Computed values

Task: estimate the r2SCAN+U result for trigonal Ca1 Fe1 O6 Pu1 (P-31c, no. 163).
Answer: me* 12.00 m₀

Task: estimate the r²SCAN result for orthorhombic Ba2 Cu3 O5 (Cmmm, no. 65).
Answer: me* 4.00 m₀

Q: What does r2SCAN+rVV10 give for triclinic C28H22Br4O4 (P-1, no. 2)?
A: The me* is 1.60 m₀.

Task: estimate the r2SCAN+rVV10 result for MgCdTe2 (Pmc21).
Answer: me* 0.17 m₀

Q: What does r2SCAN+rVV10 give for monoclinic ordered In0.5Al0.5Cl3 (C2, no. 5)?
A: The me* is 1.20 m₀.

Q: What does r2SCAN+rVV10 give for triclinic C4H6N14Ni (P-1, no. 2)?
A: The me* is 20.00 m₀.

Q: What does r2SCAN+rVV10 give for monoclinic CuPO3F·2H2O (P2_1/c, no. 14)?
A: The me* is 26.00 m₀.

Q: What does r2SCAN+rVV10 give for NdIBr2 (C2/m)?
A: The me* is 0.91 m₀.

Task: estimate the r2SCAN+U result for W4O4(PO4)5 (Cc).
Answer: me* 30.00 m₀

Q: What does r2SCAN+rVV10 give for C9H8BrN3O (P-1)?
A: The me* is 11.00 m₀.

Q: What does r²SCAN give for cubic F6 K2 Na1 Y1 (Fm-3m, no. 225)?
A: The me* is 0.57 m₀.

Task: estimate the r2SCAN+rVV10 result for orthorhombic ordered CdTe0.25Se0.75 (Pmm2, no. 25).
Answer: me* 0.10 m₀

Q: What does r²SCAN give for tetragonal La1 Li2 O4 Tl1 (I-42m, no. 121)?
A: The me* is 0.73 m₀.

Q: What does r2SCAN+rVV10 give for triclinic C18H30F2O2P2 (P-1, no. 2)?
A: The me* is 9.80 m₀.

Task: estimate the r2SCAN+rVV10 result for rhombohedral K1 S2 Y1 (R-3m, no. 166).
Answer: me* 0.57 m₀

Q: What does r2SCAN+rVV10 give for 2H-vanadium disulfide (P6_3/mmc, no. 194)?
A: The me* is 1.80 m₀.